DFT results

Calculations on monoclinic (P21/c) ZrO2 with Y on 12.5% of the cation sites, Ce on 6.25% of the cation sites and compensating vacancies on 3.12% of the O sites (stress-free, one quasi-random Zr26Y4Ce2O62 cell) with r²SCAN yield a mean static permittivity (at fixed strain) of 20.6, a lowest principal static permittivity (at fixed strain) of 18.4, a middle principal static permittivity (at fixed strain) of 20.7 and a highest principal static permittivity (at fixed strain) of 22.6.

With HSE06, we obtain for substitutional Ir on the Si site in quartz (silica) (space group P3₂21) (charge -3, spin 1, about C1 symmetry, nucleus: Si with 3 O at 1.66 to 1.68 Å and 1 Ir at 2.23 Å, 2.23 Å from the atom with the most spin) (remark: the ground state is unsure; the isotropic part lacks core polarization) a principal ²⁹Si hyperfine value (smallest in size) of 21.8 MHz, a principal ²⁹Si hyperfine value (middle in size) of 24.3 MHz and a principal ²⁹Si hyperfine value (largest in size) of 26.0 MHz.

With a mean-field microkinetic model on r2SCAN+rVV10//rev-vdW-DF2 (worse than guessing on published processes), we obtain for CoSi thermal ALD (Co(acac)2 → SiH₃CH₃) on Co/Si-terminated CoSi(100) (doses: 10 Pa for 2 s then 100 Pa for 10 s, with 5 s purges, acac: acetylacetonate) (remark: this model missed its lab check; growth from the precursor alone may be false; the model has no sink for the precursor's carbon, so any that stays limits growth; the precursor may be bound too weakly, as this method favours another spin; the slab's lower magnetic state isn't used; no growth of CoSi, with solid SiC favoured; that may be false, as this functional puts deposition too far uphill) a net Co growth per cycle (400 °C) of 0.00 atoms/nm² and a net Si growth per cycle (400 °C) of 0.00 atoms/nm².

With harmonic transition-state theory on optB88-vdW//rev-vdW-DF2, we obtain for the loss of one H atom from adsorbed AlH₂ to the Pt(111) surface, leaving AlH* and H* (remark: the same calculation in rev-vdW-DF2 missed its lab check on barriers; a bond is so stretched that an adsorbate may be little more than its pieces) a log10 of the forward rate constant in s⁻¹ (200 °C) of 12.7, a log10 of the forward rate constant in s⁻¹ (300 °C) of 12.7 and a log10 of the forward rate constant in s⁻¹ (400 °C) of 12.8.

With DD-RSH-CAM, we obtain for substitutional N on the S site in zinc-blende cadmium sulfide (remark: this method missed its lab check on levels) an emission width at 300 K (electron capture at charge 0) of 0.47 eV.

With ωB97M-V//ωB97X-D3(BJ), we obtain for the gas-phase dissociation NHSiMe3⁻ → SiMe3⁻ + NH (parent molecule: trimethylsilylaminyl radical) (remark: not checked against measurements) a dissociation energy at 0 K of 4.88 eV.

With ωB97M-V//ωB97X-D3(BJ), we obtain for the pre-reaction complex of the gas-phase insertion SiCl(CH₃)₃ + SiH₂ → CH₃Si(CH₃)₂SiH₂Cl (spin singlet) (remark: not checked against measurements) an enthalpy at 298 K relative to the separated reactants of -44.4 kJ/mol.

Calculations on HfCl4 adsorbed on a full inhibitor layer of (dimethylamino)trimethylsilane (bound by SiMe3(NMe2) + H* → SiC3H9* + C2H7N; 3.0 per nm²) on monoclinic ZrO₂(1̄11), hydroxylated (4.5 bridging OH per nm²) (1.33 nm² surface unit cell) with optB88-vdW//r2SCAN+rVV10 (remark: not checked against measurements) yield a molecular adsorption energy (negative if bound) of -0.46 eV.